crystal; theory; result
TaN (10-10) (P-6m2)/Ba₂BiSbO₆ (11-20); r2SCAN+rVV10; "shortest nearest-neighbor distance across the interface 1.80 Å; interface dipole 1.76 eV"
Pm-3m YMg(100) on P21/c Ba2Bi2O5(100); r2SCAN+rVV10; "shortest nearest-neighbor distance across the interface 1.98 Å; interface dipole -0.188 eV"
Pt (100)/SrO (100); r2SCAN+rVV10; "shortest nearest-neighbor distance across the interface 2.07 Å; interface dipole 3.10 eV"
Cmcm ZrSi2(010) on P41212 SiO2(001); r2SCAN+rVV10; shortest nearest-neighbor distance across the interface 1.99 Å
KI (110)/Si (111), lattice match 4; r2SCAN+rVV10; shortest nearest-neighbor distance across the interface 2.65 Å
P4/mbm Nb3Si2(111) on Fm-3m LaN(100); r2SCAN+rVV10; "shortest nearest-neighbor distance across the interface 1.95 Å; interface dipole 1.89 eV"
Ag (100)/CoF₂ (110); r2SCAN+rVV10; "shortest nearest-neighbor distance across the interface 2.53 Å; interface dipole -0.836 eV"
Mg (0001)/LiBr (100); r2SCAN+rVV10; "shortest nearest-neighbor distance across the interface 3.46 Å; interface dipole 0.143 eV"
FeCo (110)/MoO₃ (100); r2SCAN+rVV10; "shortest nearest-neighbor distance across the interface 1.92 Å; interface dipole -1.47 eV"
CuAu₃ (111)/GaAsO₄ (0001); r2SCAN+rVV10; "shortest nearest-neighbor distance across the interface 2.00 Å; interface dipole -0.972 eV"
Ti₆O (10-10)/hexagonal MoTe₂ (0001); r2SCAN+rVV10; "shortest nearest-neighbor distance across the interface 2.61 Å; interface dipole -0.992 eV"
P21/c MoO2(010) on R-3m LiRhO2(10-14); r2SCAN+rVV10; "shortest nearest-neighbor distance across the interface 1.84 Å; interface dipole 1.82 eV"